Calculated properties

tetragonal mercury cadmium zinc sulfide (HgCdZn₂S₄) (I-42m); r2SCAN+rVV10; shear modulus G 22 GPa; Young's modulus E 61 GPa
cubic scandium hafnium nitride (Sc₃HfN₄) (Pm-3m), wavelength: 633, thickness: 10; DFT-r2SCAN; a* -1; CIE 1976 colour parameter b* -31; chroma in the L*a*b* color space 31; fraction of incident solar radiation absorbed by a flat surface 47 %; daylight transmittance at a film thickness of 10 nm 94 %; energy width of the hyperbolic regime 0.00 eV